1. reaction Rh(C2H4)2(acac)* → Rh(C2H4)2* + acac* on Rh(111) precovered with 7.6 CO per nm², 1.57 nm² cell, acac: acetylacetonate: rev-vdW-DF2 (remark: the barrier may be far too high, as the path may not begin at the reactant's lowest pose; DFT didn't follow the whole path) stretched Rh-O bond length in the TS geometry (bond breaking) 3.54 angstrom, magnitude of the imaginary frequency at the transition state in the rigid-slab approximation 129 1/cm, net atomic Bader charges summed over the adsorbate in the transition state 0.19 e, zero-point vibrational energy correction to the forward reaction barrier -0.04 eV